First-principles data

At the DFT-r2SCAN level, the (010) surface of Cs2TlAs (P21/m) (9.9 Å film) shows a surface energy of 0.21 J/m2. According to r2SCAN+SOC, the (100) surface of YRh2B2C (I4/mmm) (5.6 Å film) (remark: doubtful: it includes the strain energy of another functional's geometry) has a surface energy of 2.09 J/m2. According to DFT-PBEsol, the (0 1 0) surface plane of Hf₆CoPd₂ (Amm2) (6.9 Å thin film) has a surface energy of 1.69 J/m2. In experiments on CeO2 (Fm-3m), the mean surface energy is 0.86 J/m² (surface enthalpy, hydrated surface, averaged over facets, calorimetry on nanoparticles). At the r2SCAN+SOC level, the (1 1 1) surface plane of ceria (CeO₂) (6.2 Å thin film) shows a surface energy of 0.86 J/m2. At the HSEsol level, the (1 1 0) surface plane of CrPd₄Au₄ (I4/mmm) (11.9 Å thin film) (remark: not the ground state; doubtful: it includes the strain energy of another functional's geometry) shows a surface energy of 1.26 J/m2. According to r2SCAN-L, the (010) surface of Ca5As4P4 (C2/m) (18.1 Å film) (remark: doubtful: it includes the strain energy of another functional's geometry) has a surface energy of 0.62 J/m2. At the PET-OMAD-S (machine-learned potential) level, the (0 1 0) surface plane of CuGeSiP₃ (Cm) (5.6 Å thin film) shows a surface energy of 0.91 J/m2. According to r2SCAN+SOC, the (11-20) surface plane of AlNbC₂ (R-3m) (9.3 Å thin film) has a surface energy of 2.81 J/m2. At the r2SCAN+D3(BJ)-ATM level, the (1 1 0) surface plane of CaScHf₂N₄ (Imma) (6.9 Å thin film) shows a surface energy of 1.57 J/m2. At the DFT (LDA) level, the (001) surface of Ir6CoGa5 (Immm) (19.1 Å film) (remark: doubtful: it includes the strain energy of another functional's geometry) shows a surface energy of 1.75 J/m2. At the DFT (LDA) level, the (110) surface of Ag3Cu2 (I4/mmm) (7.9 Å film) (remark: doubtful: it includes the strain energy of another functional's geometry) shows a surface energy of 1.43 J/m2. According to DFT-HSE06, the (1 0 0) surface plane of CaCo₂P₂ (P4/nmm) (7.7 Å thin film) (remark: doubtful: it includes the strain energy of another functional's geometry) has a surface energy of 1.25 J/m2. At the optPBE-vdW level, the (1 0 0) surface plane of CaMnF₆ (C2/m) (3.9 Å thin film) (remark: doubtful: it includes the strain energy of another functional's geometry) shows a surface energy of 0.45 J/m2. At the DFT-r2SCAN level, the (0001) surface of Ti2W3 (R-3m) (13.7 Å film) shows a surface energy of 2.81 J/m2. According to DFT-r2SCAN, the (010) surface of InGa3AsSb3 (Cm) (13.8 Å film) has a surface energy of 0.32 J/m2. According to DFT-PBEsol, the (11-20) surface of CaSnTeO6 (P312) (5.3 Å film) has a surface energy of 1.29 J/m2. According to DFT-HSE06, the (3 1 1) surface plane of L12 TiIr₃ (5.8 Å thin film) (remark: doubtful: it includes the strain energy of another functional's geometry) has a surface energy of 3.42 J/m2. According to DFT-HSE06, the (0 1 0) surface plane of CoCu₂Al₄ (Cm) (5.5 Å thin film) (remark: doubtful: it includes the strain energy of another functional's geometry) has a surface energy of 1.27 J/m2. At the DFT-r2SCAN level, the (1 0 0) surface plane of CaNiGe (P4/nmm) (8.3 Å thin film) shows a surface energy of 0.95 J/m2. According to DFT-PBEsol, the (110) surface of Mg4ZnGa (P4/mmm) (11.5 Å film) has a surface energy of 0.78 J/m2. According to DFT (LDA), the (1 0 0) surface plane of Ga₆PAs₅ (C2) (6.0 Å thin film) (remark: doubtful: it includes the strain energy of another functional's geometry) has a surface energy of 0.86 J/m2. At the SevenNet-0 (machine-learned potential) level, the (1 0 0) surface plane of RbICl (P-1) (13.7 Å thin film) shows a surface energy of 0.13 J/m2. At the r2SCAN+rVV10 level, the (11-20) surface of CoNi2Cu5 (R3m) (6.2 Å film) (remark: doubtful: it includes the strain energy of another functional's geometry) shows a surface energy of 2.38 J/m2. According to DFT-r2SCAN, the (1 0 0) surface plane of GaAl₂PAs₂ (Immm) (7.2 Å thin film) has a surface energy of 0.58 J/m2.